According to r2SCAN, Co at the Rh(111)/β-Si3N4(0001) coincidence interface (1 solute per 1.56 nm², 25:3 surface unit cell match, twist angle 30°, Si3N4 strain 2% and 2%) (remark: this method missed its lab check; an idealized interface, with no sites tried inside the Si3N4; the host has moments that may be an artifact; includes a transfer of charge that parted faces wouldn't have) has a ΔW_sep per solute atom (Rice-Wang), solute on the Si3N4 fracture surface, negative for embrittlement of 0.54 eV and a change in ideal work of separation per unit area on solute segregation, solute remaining on the Si3N4 surface of 0.06 J m⁻². According to r2SCAN, Nb impurity at the Σ9 (114)[1-10] symmetric tilt grain boundary in body-centered cubic Mo (one solute per 0.84 nm² of boundary area) (remark: only its sign was checked against measurements) has a Rice-Wang strengthening energy per solute atom (positive = strengthening, negative = embrittling), solute in its most stable site on either fracture surface of 0.40 eV and a work of separation with solute minus that without, per area (solute at the most stable site of either fracture surface) of 0.08 J m⁻². According to PBEsol, S substituting for Si at the metastable form of the coincidence interface of tetragonal MoSi2(110) with O-terminated α-quartz SiO2(0001) (1 solute per 1.59 nm², 9:7 surface unit cell match, twist angle 19°, SiO2 strain 4.4% and 4%) (remark: the same calculation in r2SCAN missed its lab check; an idealized interface, with no sites tried inside the SiO2; the partner has distorted; the clean interface may be only metastable; the conductor would break within itself first; the fracture surfaces are metastable; the bare oxygen-rich face may have a lower form) has a ΔW_sep per solute atom (Rice-Wang), solute on the MoSi2 fracture surface, negative for embrittlement of -1.40 eV. At the RPBE level, hcp Ru (21-31) twin boundary, Co segregant (one solute per 0.93 nm² of boundary area) (remark: only its sign in r2SCAN was checked against measurements) shows a Rice-Wang strengthening energy per solute atom (positive = strengthening, negative = embrittling), solute in its most stable site on either fracture surface of -0.17 eV.